Calculated properties

* Zr2ScCo3 (Immm, no. 71), constrained to the Zr2ScRh3 lattice: r²SCAN density of states within about 0.2 eV of the Fermi energy 0.848 states/eV per atom